Simulation summary

crystal, space group, case, method, remark, ΔE relative to the Pmmm configuration [meV per atom]
W2Mo4AlGa, "P-1, #2", "ordered, space group P-1", N12, doubtful: it includes the strain energy of another functional's geometry, -0.511
Ta5Nb5Mn2, Pmm2, Pmm2 order with 52% unlike pairs, LDA, doubtful: it includes the strain energy of another functional's geometry, 5.949
MgSnS2, "Pmm2, #25", -, MACE-MPA-0 (machine-learned potential), -, 15.47
TaCoIr, "Cmmm, #65", -, MACE-MPA-0 (machine-learned potential), -, -59.02
W2NiPt, "P4/mmm, #123", -, MACE-MPA-0 (machine-learned potential), -, -1.939
LaCoInGaBi, "P-1, #2", "ordered, space group P-1", HSE06, doubtful: it includes the strain energy of another functional's geometry, 89.09
Hf3ZrRu4, C2/m, -, HISS, doubtful: it includes the strain energy of another functional's geometry, -0.052
VZnHgGa, "Amm2, #38", -, r2SCAN+rVV10, doubtful: it includes the strain energy of another functional's geometry, 3.647
Ta4VW, Pmma, -, HSE06, doubtful: it includes the strain energy of another functional's geometry, -3.469